r2SCAN with independent particles and HSE06's gap gives CsHgScSe3 (P3m1, No. 156) (gap: HSE06, wavelength: 2000, thickness: 500) a spread of the absorption onset energy E_onset between polarisations of 0.31 eV, an optical absorption coefficient α at 2000 nm of 0.00 per μm, a maximum theoretical power conversion efficiency (PCE) of a solar absorber layer 500 nm thick of 23.0 % and an electronic contribution to the relative permittivity at the independent-particle level of 6.66.
r2SCAN+rVV10 with independent particles and HSE06's gap gives W2SiTeSe5 (P2) a spread of the absorption onset energy E_onset between polarisations of 0.92 eV, an electronic contribution to the relative permittivity at the independent-particle level of 8.46, a maximum theoretical power conversion efficiency (PCE) of a solar absorber layer 500 nm thick of 25.5 % and an optical absorption coefficient α at 589 nm of 8.06 per μm.